Simulation summary

| Compound | Case | Theory | Remark | Nuclear quadrupole coupling constant (NQCC) of gallium-69 [MHz] | Voronoi spin population of the atom [electrons] |
|---|---|---|---|---|---|
| GaN | complex formed by a Fe atom occupying a Ga lattice site and a Be atom occupying a Ga lattice site (Fe<sub>Ga</sub>–Be<sub>Ga</sub>), charge 0, spin 3, about C1 symmetry, nucleus: Ga with 4 N at 1.95 Å, 3.17 Å from the atom with the most spin | PBEsol on HSE06 geometries | a state with opposed spins is lower; not HSE06's ground state; not a gapped ground state in this method | 3.55 | 0.013 |